Simulation summary

| Compound | Space group | Method | Hole mass (harmonic mean over directions) [m_e] |
|---|---|---|---|
| strontium silver telluride SrAg2Te2 | I4/mmm | r2SCAN meta-GGA | 0.442 |